Computed values

At the r²SCAN+D4 level, Cs2KOI [P4/mmm] (remark: doubtful: the cell and its end members may not have kept one structure) shows an enthalpy of mixing ΔH_mix from the Pm-3m end members K3OI and Cs3OI of 17.90 meV/atom.